| formula | symmetry | case | method | result |
|---|---|---|---|---|
| ordered WS0.75Te1.25 | Pm, monoclinic | -1% uniaxial deformation along [010] | r²SCAN+D3(BJ) | density of states within about 0.4 eV of the Fermi energy 0.235 states/eV per atom; strain energy 1.151 meV/atom; uniaxial tensile stress (negative in compression) -1.566 GPa |
| W5Mo2N7 | P-6m2 | +4.5% shear strain between [0001] and [11-20] | DFT (LDA) | density of states within about 0.4 eV of the Fermi energy 0.519 states/eV per atom |
| CuCo3 | P4/mmm | - | WC | density of states within about 0.2 eV of the Fermi energy 1.091 states/eV per atom; mean Fermi speed 2.868 10⁵ m/s; degree of spin polarisation around EF -70.39 %; largest on-site spin moment 1.617 Bohr magnetons |
| BiSbSe2Te | - | two-dimensional (2D) nanosheet | DFT (PBEsol) | electron affinity (EA) 4.8 eV |